Simulation summary

[r2SCAN on r2SCAN+rVV10 geometries] bare Mo(110) slab, surface Mo atom (bonded to 10 Mo, and to Cl of the adsorbate; level with the adsorbate-free surface's top heavy atom; one of 6 alike) beside reacted Cl2 (split into 2 × Cl (on Mo)), θ = 0.89 nm⁻² (remark: other products may be lower): net Bader charge of the molybdenum atom in the ground state = 0.11 e, Mo Bader charge (core-hole state, incl. hole charge) = -0.30 e, range of initial-state Mo 3d5/2 core-level shifts among like atoms (max − min) = 0.06 eV